Compound & Symmetry & Case & Functional & Remark & Result \\
\hline
black phosphorus & - & point defect C$_\text{P}$ & HSE06 & - & E$_{c}$ − ε(0/-) 0.52 eV \\
cesium yttrium iron sulfide (CsYFeS$_{3}$) & P2$_{1}$/m & - & HSE06 & - & calculated band gap E$_{g}$ 2.4 eV \\
Bi$_{2}$Te$_{3}$/SnS bilayer & - & - & HSE06 with a spin-orbit shift & unreliable, as it has next to no gap & calculated energy gap of SnS 2.126 eV; calculated energy gap of Bi$_{2}$Te$_{3}$ 0.439 eV \\
a-Ti$_{0.9}$Ta$_{0.1}$O$_{1.76}$N$_{0.2}$ on top of 4H-SiC & - & - & r2SCAN & a learned potential made the glass & density ρ of the insulating film 4.019 g/cc; optical permittivity of the dielectric 5.151 \\
CdSnAs$_{2}$(100) deposited on MgGeAs$_{2}$(001) & - & - & HSE06 & not checked against measurements & hole barrier from CdSnAs$_{2}$ into MgGeAs$_{2}$ 0.24 eV \\
Ni$_{5}$Pd intermetallic & Cmmm & - & r2SCAN+SOC & - & magnetic anisotropy constant K 0.0068 MJ/m³; magnetocrystalline energy 0.0006 meV per magnetic atom \\
LiAuSn & P63/mmc & - & r2SCAN & - & width of the energy range where the principal components of Re ε differ in sign 0.00 eV \\
calcium copper oxide (CaCu$_{2}$O$_{4}$) & I4$_{1}$/a & point defect Cu$_\text{i}$ & r2SCAN with HSE06 band edges & - & ε(3+/2+) − E$_{v}$ 0.06 eV \\
LaZr$_{2}$Co$_{2}$ intermetallic & I4/mmm & - & r2SCAN+SOC & - & magnetic anisotropy constant K 0.013 MJ/m³; magnetocrystalline energy 0.0040 meV per magnetic atom \\
Sb$_{8}$Te$_{9}$ & R$\bar{3}$m & n-type conduction & r2SCAN+SOC & The undoped crystal's own electrons and holes change the coefficient by 10 μV/K or more up to 10¹⁹ per cm³ at 300 K, up to 10²⁰ at 600 K and up to 10²⁰ at 900 K, and the second set's often at heavier doping and lower temperature too. Those values, of which some even have their sign reversed, hang on the overlap, and on giving electrons and holes the same relaxation time. r2SCAN can close a real gap. HSE06 gives these bands no gap & Seebeck coefficient (1e+18 cm⁻³ doping, 900 K) -9 μV/K \\
MnRh$_{2}$Ir intermetallic & P4/mmm & - & r2SCAN & - & V$_{zz}$(Ir) -3.88 ×10²¹ V/m²; asymmetry parameter η of the Ir EFG tensor 0.00; abs(C$_{Q}$) for Ir 76.5 MHz; highest NQR transition frequency for Ir 38.2 MHz \\
Cu$_{2}$HgSiSe$_{2}$S$_{2}$ & C2 & - & r2SCAN & - & root-mean-square displacement of Cu along one axis at 298 K 0.133 Å; root-mean-square displacement of Hg along one axis at 298 K 0.145 Å; root-mean-square displacement of Si along one axis at 298 K 0.088 Å; root-mean-square displacement of Se along one axis at 298 K 0.100 Å; root-mean-square displacement of S along one axis at 298 K 0.100 Å \\
quadruple perovskite CaCu3Mn4O12 & Im-3 & at 300 K & r2SCAN+U & - & wavenumber below which modes carry 50% of the heat in a polycrystal with 100 nm grains 122 cm^-1; wavenumber below which modes carry 90% of the heat in a polycrystal with 100 nm grains 301 cm^-1 \\
AuSn(10$\bar{1}$1) on a LaAsTe(101) substrate & - & - & r2SCAN+rVV10 with HSE06 band edges & this method failed a lab check: a barrier's change between two metals on one substrate & Φ$_{Bp}$ 0.30 eV \\
calcium platinum zinc phosphide (Ca$_{3}$Pt$_{2}$Zn$_{2}$P$_{4}$) & P$\bar{3}$m1 & - & r2SCAN & - & visible light transmission (VLT) through a 10 nm film 58 % \\
NiRhPt & Cmcm & - & r2SCAN & - & V$_{zz}$(Ni) -0.39 ×10²¹ V/m²; asymmetry parameter η of the Ni EFG tensor 0.97; abs(C$_{Q}$) for Ni 1.53 MHz; highest NQR transition frequency for Ni 0.874 MHz; V$_{zz}$(Rh) -0.29 ×10²¹ V/m²; asymmetry parameter η of the Rh EFG tensor 0.79 \\